First-principles data

## gaseous Mo(allyl)2, name: bis(allyl)molybdenum
ωB97X-D3(BJ) results
remark: a ground state's spin is unsure
vibrational zero-point energy: 3.821 eV

## gaseous NOI⁻, doublet, in loosely held pieces, anion of: iodooxonitrogen
ωB97X-D3(BJ) results
vibrational zero-point energy: 0.135 eV

## gaseous Zn(NMe2), name: (dimethylamido)zinc
ωB97X-D3(BJ) results
vibrational zero-point energy: 2.202 eV

## gaseous SiMe2(NMe2), name: (dimethylamido)dimethylsilicon
ωB97X-D3(BJ) results
vibrational zero-point energy: 4.275 eV

## gaseous Mg(SH)2, name: bis(sulfanyl)magnesium
ωB97X-D3(BJ) results
vibrational zero-point energy: 0.479 eV
lowest harmonic frequency: 96 cm-1
highest harmonic vibrational frequency: 2738 cm-1

## gaseous SiHMe(OEt), name: ethoxohydrido(methyl)silicon
ωB97X-D3(BJ) results
vibrational zero-point energy: 3.157 eV

## gaseous Ti(NH2)2⁺, doublet, cation of: diamidotitanium
ωB97X-D3(BJ) results
vibrational zero-point energy: 1.352 eV
lowest harmonic frequency: 168 cm-1
highest harmonic vibrational frequency: 3602 cm-1

## gaseous Ru(C6H6)(chd), name: (benzene)(1,3-cyclohexadiene)ruthenium
ωB97X-D3(BJ) results
vibrational zero-point energy: 6.258 eV

## gaseous GeH2(iBu)⁺, singlet, cation of: dihydrido(isobutyl)germanium
ωB97X-D3(BJ) results
vibrational zero-point energy: 3.758 eV

## gaseous GeFI2, name: fluorodiiodogermyl radical
ωB97X-D3(BJ) results
vibrational zero-point energy: 0.098 eV

## gaseous OCH2CF3⁻, singlet, anion of: 2,2,2-trifluoroethoxyl radical
ωB97X-D3(BJ) results
vibrational zero-point energy: 1.169 eV
lowest harmonic frequency: 131 cm-1
highest harmonic vibrational frequency: 2700 cm-1

## gaseous nBuOH, name: 1-butanol
ωB97X-D3(BJ) results
vibrational zero-point energy: 3.759 eV